Simulation summary

| Formula | Symmetry | Theory | Formation energy [eV per atom] |
|---|---|---|---|
| monoclinic Zn3Pb5Se4Te4 | Cm, monoclinic | AM05 | -0.3 |